{"compound": "C16H13BF2O3", "space_group": "P-1", "method": "r²SCAN+rVV10", "electron density-of-states effective mass [m0]": 6.6, "effective conduction band density of states (300 K) [cm⁻³]": 4.3e+20, "energy of the next conduction band above the lowest one [eV]": 0.39, "effective mass of a hole (m*h) [m0]": 6.7, "hole density-of-states effective mass [m0]": 7.1, "hole effective density of states (Nv) at 300 K [cm⁻³]": 4.8e+20}
{"compound": "SnCaCs2Br6", "space_group": "Fm-3m", "method": "r²SCAN+rVV10", "electron density-of-states effective mass [m0]": 1.3, "effective conduction band density of states (300 K) [cm⁻³]": 3.6e+19, "energy of the next conduction band above the lowest one [eV]": 0.44, "effective mass of a hole (m*h) [m0]": 1.4, "hole density-of-states effective mass [m0]": 3.8, "hole effective density of states (Nv) at 300 K [cm⁻³]": 1.9e+20}
{"compound": "Nd3TbP4O16", "space_group": "Cm", "method": "DFT (r2SCAN)", "electron density-of-states effective mass [m0]": 5.9, "effective conduction band density of states (300 K) [cm⁻³]": 3.6e+20, "energy of the next conduction band above the lowest one [eV]": 0.14, "effective mass of a hole (m*h) [m0]": 3.8, "hole density-of-states effective mass [m0]": 4.9, "hole effective density of states (Nv) at 300 K [cm⁻³]": 2.7e+20}
{"compound": "BiCaO3", "space_group": "C2/c", "method": "DFT (r2SCAN)", "electron density-of-states effective mass [m0]": 0.63, "effective conduction band density of states (300 K) [cm⁻³]": 1.2e+19, "energy of the next conduction band above the lowest one [eV]": 1.57, "effective mass of a hole (m*h) [m0]": 2.5, "hole density-of-states effective mass [m0]": 6.7, "hole effective density of states (Nv) at 300 K [cm⁻³]": 4.4e+20}
{"compound": "MgAgKF4", "space_group": "I4mm", "method": "DFT (r2SCAN)", "electron density-of-states effective mass [m0]": 0.63, "effective conduction band density of states (300 K) [cm⁻³]": 1.2e+19, "energy of the next conduction band above the lowest one [eV]": 4.88, "effective mass of a hole (m*h) [m0]": 4.5, "hole density-of-states effective mass [m0]": 18, "hole effective density of states (Nv) at 300 K [cm⁻³]": 1.9e+21}
{"compound": "PdPO5H", "space_group": "P-1", "method": "DFT (r2SCAN)", "electron density-of-states effective mass [m0]": 2.9, "effective conduction band density of states (300 K) [cm⁻³]": 1.2e+20, "energy of the next conduction band above the lowest one [eV]": 0.20, "effective mass of a hole (m*h) [m0]": 2.8, "hole density-of-states effective mass [m0]": 3.5, "hole effective density of states (Nv) at 300 K [cm⁻³]": 1.7e+20}
{"compound": "C14H17N3O2", "space_group": "P-1", "method": "r²SCAN+rVV10", "electron density-of-states effective mass [m0]": 12, "effective conduction band density of states (300 K) [cm⁻³]": 1e+21, "energy of the next conduction band above the lowest one [eV]": 0.01, "effective mass of a hole (m*h) [m0]": 8.4, "hole density-of-states effective mass [m0]": 8.0, "hole effective density of states (Nv) at 300 K [cm⁻³]": 5.7e+20}
{"compound": "KYPo2", "space_group": "R-3m", "method": "r²SCAN+rVV10", "electron density-of-states effective mass [m0]": 1.4, "effective conduction band density of states (300 K) [cm⁻³]": 4.3e+19, "energy of the next conduction band above the lowest one [eV]": 1.67, "effective mass of a hole (m*h) [m0]": 0.45, "hole density-of-states effective mass [m0]": 0.87, "hole effective density of states (Nv) at 300 K [cm⁻³]": 2e+19}
{"compound": "K3RbCl4", "space_group": "Pm-3m", "method": "r²SCAN+rVV10", "electron density-of-states effective mass [m0]": 0.44, "effective conduction band density of states (300 K) [cm⁻³]": 7.4e+18, "energy of the next conduction band above the lowest one [eV]": 1.05, "effective mass of a hole (m*h) [m0]": 3.3, "hole density-of-states effective mass [m0]": 8.7, "hole effective density of states (Nv) at 300 K [cm⁻³]": 6.4e+20}
{"compound": "BiCoO5As", "space_group": "P-1", "method": "r²SCAN+U", "electron density-of-states effective mass [m0]": 2.2, "effective conduction band density of states (300 K) [cm⁻³]": 8.1e+19, "splitting between the lowest CB and the next like-spin CB [eV]": 0.14, "effective mass of a hole (m*h) [m0]": 7.0, "hole density-of-states effective mass [m0]": 5.6, "hole effective density of states (Nv) at 300 K [cm⁻³]": 3.4e+20}
{"compound": "PtAgF6", "space_group": "C2/c", "method": "DFT (r2SCAN)", "electron density-of-states effective mass [m0]": 11, "effective conduction band density of states (300 K) [cm⁻³]": 9.3e+20, "splitting between the lowest CB and the next like-spin CB [eV]": 0.00, "effective mass of a hole (m*h) [m0]": 4.7, "hole density-of-states effective mass [m0]": 4.5, "hole effective density of states (Nv) at 300 K [cm⁻³]": 2.4e+20}
{"compound": "Li2TlPdBr6", "space_group": "P-1", "method": "r²SCAN+rVV10", "electron density-of-states effective mass [m0]": 1.9, "effective conduction band density of states (300 K) [cm⁻³]": 6.5e+19, "splitting between the lowest CB and the next like-spin CB [eV]": 0.16, "effective mass of a hole (m*h) [m0]": 2.0, "hole density-of-states effective mass [m0]": 2.4, "hole effective density of states (Nv) at 300 K [cm⁻³]": 9.6e+19}
{"compound": "BeAs2", "space_group": "C2/c", "method": "DFT (r2SCAN)", "electron density-of-states effective mass [m0]": 1.2, "effective conduction band density of states (300 K) [cm⁻³]": 3.5e+19, "energy of the next conduction band above the lowest one [eV]": 0.05, "effective mass of a hole (m*h) [m0]": 0.27, "hole density-of-states effective mass [m0]": 0.63, "hole effective density of states (Nv) at 300 K [cm⁻³]": 1.2e+19}
{"compound": "cesium nickel bromide", "space_group": "P6_3/mmc", "method": "r²SCAN+U+rVV10", "electron density-of-states effective mass [m0]": 8.9, "effective conduction band density of states (300 K) [cm⁻³]": 6.6e+20, "splitting between the lowest CB and the next like-spin CB [eV]": 0.00, "effective mass of a hole (m*h) [m0]": 2.7, "hole density-of-states effective mass [m0]": 9.3, "hole effective density of states (Nv) at 300 K [cm⁻³]": 7.1e+20}
{"compound": "VCsI3", "space_group": "P6_3/mmc", "method": "r²SCAN+U+rVV10", "electron density-of-states effective mass [m0]": 3.3, "effective conduction band density of states (300 K) [cm⁻³]": 1.5e+20, "splitting between the lowest CB and the next like-spin CB [eV]": 0.00, "effective mass of a hole (m*h) [m0]": 4.6, "hole density-of-states effective mass [m0]": 6.8, "hole effective density of states (Nv) at 300 K [cm⁻³]": 4.4e+20}
{"compound": "K2TmSbTe4", "space_group": "P2/m", "method": "r²SCAN+rVV10", "electron density-of-states effective mass [m0]": 0.32, "effective conduction band density of states (300 K) [cm⁻³]": 4.5e+18, "energy of the next conduction band above the lowest one [eV]": 0.66, "effective mass of a hole (m*h) [m0]": 0.93, "hole density-of-states effective mass [m0]": 3.2, "hole effective density of states (Nv) at 300 K [cm⁻³]": 1.4e+20}
{"compound": "V2ScCsS7", "space_group": "C2", "method": "r²SCAN+rVV10", "electron density-of-states effective mass [m0]": 3.2, "effective conduction band density of states (300 K) [cm⁻³]": 1.4e+20, "energy of the next conduction band above the lowest one [eV]": 0.08, "effective mass of a hole (m*h) [m0]": 2.0, "hole density-of-states effective mass [m0]": 1.9, "hole effective density of states (Nv) at 300 K [cm⁻³]": 6.6e+19}
{"compound": "C9H15BN8", "space_group": "P-1", "method": "r²SCAN+rVV10", "electron density-of-states effective mass [m0]": 7.6, "effective conduction band density of states (300 K) [cm⁻³]": 5.3e+20, "energy of the next conduction band above the lowest one [eV]": 0.02, "effective mass of a hole (m*h) [m0]": 23, "hole density-of-states effective mass [m0]": 10, "hole effective density of states (Nv) at 300 K [cm⁻³]": 8.3e+20}
{"compound": "RhCuNa2Cl6", "space_group": "R3", "method": "DFT (r2SCAN)", "electron density-of-states effective mass [m0]": 3.4, "effective conduction band density of states (300 K) [cm⁻³]": 1.6e+20, "energy of the next conduction band above the lowest one [eV]": 0.81, "effective mass of a hole (m*h) [m0]": 1.9, "hole density-of-states effective mass [m0]": 6.3, "hole effective density of states (Nv) at 300 K [cm⁻³]": 4e+20}
{"compound": "Li2SrBr4", "space_group": "C2/m", "method": "r²SCAN+rVV10", "electron density-of-states effective mass [m0]": 0.38, "effective conduction band density of states (300 K) [cm⁻³]": 5.8e+18, "energy of the next conduction band above the lowest one [eV]": 0.80, "effective mass of a hole (m*h) [m0]": 2.2, "hole density-of-states effective mass [m0]": 2.4, "hole effective density of states (Nv) at 300 K [cm⁻³]": 9.3e+19}
{"compound": "PuPbTl2Br8", "space_group": "P2/m", "method": "r²SCAN+rVV10", "electron density-of-states effective mass [m0]": 13, "effective conduction band density of states (300 K) [cm⁻³]": 1.2e+21, "splitting between the lowest CB and the next like-spin CB [eV]": 0.23, "effective mass of a hole (m*h) [m0]": 0.78, "hole density-of-states effective mass [m0]": 0.90, "hole effective density of states (Nv) at 300 K [cm⁻³]": 2.1e+19}
{"compound": "Eu2Mo4O15", "space_group": "P-1", "method": "DFT (r2SCAN)", "electron density-of-states effective mass [m0]": 16, "effective conduction band density of states (300 K) [cm⁻³]": 1.6e+21, "splitting between the lowest CB and the next like-spin CB [eV]": 0.00, "separation between the spin-up and spin-down conduction band minima [eV]": 2.35, "effective mass of a hole (m*h) [m0]": 45, "hole density-of-states effective mass [m0]": 10}
{"compound": "VMgBO4", "space_group": "Cmcm", "method": "r²SCAN+U", "electron density-of-states effective mass [m0]": 7.5, "effective conduction band density of states (300 K) [cm⁻³]": 5.1e+20, "splitting between the lowest CB and the next like-spin CB [eV]": 0.00, "effective mass of a hole (m*h) [m0]": 8.4, "hole density-of-states effective mass [m0]": 13, "hole effective density of states (Nv) at 300 K [cm⁻³]": 1.1e+21}
{"compound": "C6H20CuN10", "space_group": "P-1", "method": "r²SCAN+rVV10", "electron density-of-states effective mass [m0]": 11, "effective conduction band density of states (300 K) [cm⁻³]": 9.6e+20, "splitting between the lowest CB and the next like-spin CB [eV]": 2.45, "separation between the spin-up and spin-down conduction band minima [eV]": 2.50, "effective mass of a hole (m*h) [m0]": 12, "hole density-of-states effective mass [m0]": 8.9}
{"compound": "PaIn2PbBr8", "space_group": "P2/m", "method": "r²SCAN+rVV10", "electron density-of-states effective mass [m0]": 6.0, "effective conduction band density of states (300 K) [cm⁻³]": 3.7e+20, "splitting between the lowest CB and the next like-spin CB [eV]": 0.00, "separation between the spin-up and spin-down conduction band minima [eV]": 0.32, "hole density-of-states effective mass [m0]": 18, "hole effective density of states (Nv) at 300 K [cm⁻³]": 1.9e+21}
{"compound": "SrSi2O5", "space_group": "Cmce", "method": "DFT (r2SCAN)", "electron density-of-states effective mass [m0]": 0.45, "effective conduction band density of states (300 K) [cm⁻³]": 7.7e+18, "energy of the next conduction band above the lowest one [eV]": 0.55, "effective mass of a hole (m*h) [m0]": 2.1, "hole density-of-states effective mass [m0]": 4.0, "hole effective density of states (Nv) at 300 K [cm⁻³]": 2e+20}
{"compound": "NiSnF6·6H2O", "space_group": "R-3", "method": "r²SCAN+U+rVV10", "electron density-of-states effective mass [m0]": 0.61, "effective conduction band density of states (300 K) [cm⁻³]": 1.2e+19, "splitting between the lowest CB and the next like-spin CB [eV]": 1.15, "separation between the spin-up and spin-down conduction band minima [eV]": 0.01, "effective mass of a hole (m*h) [m0]": 9.0, "hole density-of-states effective mass [m0]": 11}
{"compound": "KCuSeBr6", "space_group": "C2", "method": "r²SCAN+rVV10", "electron density-of-states effective mass [m0]": 3.4, "effective conduction band density of states (300 K) [cm⁻³]": 1.6e+20, "energy of the next conduction band above the lowest one [eV]": 0.14, "effective mass of a hole (m*h) [m0]": 12, "hole density-of-states effective mass [m0]": 14, "hole effective density of states (Nv) at 300 K [cm⁻³]": 1.3e+21}
{"compound": "C12H18", "space_group": "P-1", "method": "r²SCAN+rVV10", "electron density-of-states effective mass [m0]": 3.9, "effective conduction band density of states (300 K) [cm⁻³]": 1.9e+20, "energy of the next conduction band above the lowest one [eV]": 0.10, "effective mass of a hole (m*h) [m0]": 1.9, "hole density-of-states effective mass [m0]": 3.3, "hole effective density of states (Nv) at 300 K [cm⁻³]": 1.5e+20}
{"compound": "Ag3Mg2F7", "space_group": "I4/mmm", "method": "DFT (r2SCAN)", "electron density-of-states effective mass [m0]": 0.50, "effective conduction band density of states (300 K) [cm⁻³]": 8.8e+18, "energy of the next conduction band above the lowest one [eV]": 1.81, "effective mass of a hole (m*h) [m0]": 8.2, "hole density-of-states effective mass [m0]": 27, "hole effective density of states (Nv) at 300 K [cm⁻³]": 3.5e+21}
{"compound": "GaNaCl2F2", "space_group": "Cmcm", "method": "DFT (r2SCAN)", "electron density-of-states effective mass [m0]": 0.59, "effective conduction band density of states (300 K) [cm⁻³]": 1.1e+19, "energy of the next conduction band above the lowest one [eV]": 1.00, "effective mass of a hole (m*h) [m0]": 2.1, "hole density-of-states effective mass [m0]": 4.8, "hole effective density of states (Nv) at 300 K [cm⁻³]": 2.7e+20}
{"compound": "Ni2NaRb2F7", "space_group": "I4/mmm", "method": "r²SCAN+U", "electron density-of-states effective mass [m0]": 8.1, "effective conduction band density of states (300 K) [cm⁻³]": 5.7e+20, "splitting between the lowest CB and the next like-spin CB [eV]": 0.00, "hole density-of-states effective mass [m0]": 34, "hole effective density of states (Nv) at 300 K [cm⁻³]": 5.1e+21, "separation of the two highest valence bands in the VBM spin channel [eV]": 0.00}